Simulation summary

At the DFT (r2SCAN) level, Al3Cu2CoZrScLi [Pm, #6] (remark: doubtful: the cell and its end members may not have kept one structure) shows a ΔH_mix relative to Sc2ZrCoCu2Al3 (Amm2) and Li2ZrCoCu2Al3 (Amm2) of 25.20 meV per atom.